Computed values

| formula | symmetry | case | functional | result |
|---|---|---|---|---|
| GaSbO<sub>4</sub> | P1 | - | PET-MAD-S 1.6+D3(BJ) (machine-learned potential) | Hill shear modulus 45.76 GPa; Young's modulus (Voigt–Reuss–Hill average) 124.7 GPa; ν<sub>H</sub> 0.362; isotropic aggregate V<sub>P</sub> 6.103 km s⁻¹; isotropic aggregate V<sub>S</sub> 2.837 km s⁻¹; elastic Debye temperature θ<sub>D</sub> 410.6 K |
| InZn<sub>6</sub>SrBa | P-3m1 | P-3m1 order with 100% unlike pairs | PET-OMat-S (machine-learned potential) | Hill shear modulus 9.60 GPa; Young's modulus (Voigt–Reuss–Hill average) 26.50 GPa; highest phonon frequency at q = 0 for the cell used in the calculation 149.7 cm-1; total energy with respect to the P3m1-ordered phase -1.062 meV atom⁻¹; ν<sub>H</sub> 0.380; isotropic aggregate V<sub>P</sub> 2.905 km s⁻¹ |
| ordered Mg<sub>0.25</sub>Zn<sub>0.25</sub>Hg<sub>0.5</sub>Te | I-42m | - | PET-MAD-S 1.6+D3(BJ) (machine-learned potential) | Hill shear modulus 15.19 GPa; Young's modulus (Voigt–Reuss–Hill average) 40.74 GPa; elastic modulus C<sub>11</sub> 55.61 GPa; elastic modulus C<sub>12</sub> 36.45 GPa; elastic modulus C<sub>13</sub> 37.04 GPa; elastic modulus C<sub>33</sub> 52.34 GPa |
| Sn<sub>5</sub>Ge<sub>2</sub>Pb<sub>3</sub> | R3m | - | MACE-MPA-0 (machine-learned potential) | Hill shear modulus 8.99 GPa; Young's modulus (Voigt–Reuss–Hill average) 24.78 GPa; elastic modulus C<sub>11</sub> 45.43 GPa; elastic modulus C<sub>12</sub> 27.93 GPa; elastic modulus C<sub>13</sub> 26.16 GPa; elastic modulus C<sub>33</sub> 54.73 GPa |